| compound | space group | system | functional | computed band gap [eV] |
|---|---|---|---|---|
| GeH | R-3m | on the lattice of SiH | r²SCAN+D3(BJ) | 1.91 |
| CuAu2Si | P4/mmm | - | sX-LDA | 0.00 |